Within r2SCAN, the (100) surface of SrAuCuGe2 (I-4m2) (6.5 Å film) is found to have a density of electronic states g(E) within roughly 0.2 eV on either side of the Fermi level of 0.441 states/eV per atom. Within HSE06, a neutral O interstitial in CaMg3O4 (Pmmm) (32-atom cell, from the pure elements) is found to have an E_f of 0.86 eV. F6 Nb1 Zn1 (P312, No. 149) was studied in PBEsol, where its density of electronic states g(E) within roughly 0.4 eV on either side of the Fermi level equals 0.966 states/eV per atom. Within HSE06, Mg2Pb4Se5I (P3m1) (far pair) is found to have a calculated largest energy gap near the Fermi level of 0.969 eV and a calculated energy gap between occupied and unoccupied states of 0.969 eV. A 2D sheet of digallium triselenide (C2/m, No. 12) (1-layer) was studied in r2SCAN, where its conduction band minimum below the vacuum level equals 3.83 eV. Ti3Sn5O16 (C2) was studied in rigid-ion Morse (force field), where its cell volume per atom equals 11.3 Å³/atom. Cs1 S2 Sc1 (P63/mmc, No. 194) was studied in PBEsol, where its bulk elastic modulus equals 51 GPa. Within SOGGA, sulfur on the selenium site in F2 Mn2 O1 Se2 Sr2 (I4/mmm, No. 139) (site fraction 1/8) (remark: doubtful: it includes the strain energy of another functional's geometry) is found to have a ΔE_sub of -0.23 eV.